gaseous SbH2(NHtBu)⁺, doublet, cation of: (tert-butylamido)dihydridoantimony
functional: ωB97X-D3(BJ)
remark: the ion is at best metastable
Hirshfeld charge on the Sb atom: 0.52 e
Hirshfeld charge on each lone H on the central Sb: 0.00 e
Hirshfeld charge on the tert-butylamido ligand: 0.49 e
Hirshfeld spin population on the Sb atom: 0.11
Hirshfeld spin population on each lone H on the central Sb: 0.04
Hirshfeld spin population on the tert-butylamido ligand: 0.83